* amorphous multicomponent oxide with In, Ga and Zn cations in a mole ratio of 3:1:1, O atom (bonded to 2 In, 1 Ga and 1 Zn at 1.89 to 2.29 Å), defect-free, quenched sample 4: r2SCAN with semicore states (remark: such values missed their lab check; a learned potential made the glass) quadrupole coupling C_Q of ¹⁷O 2.45 MHz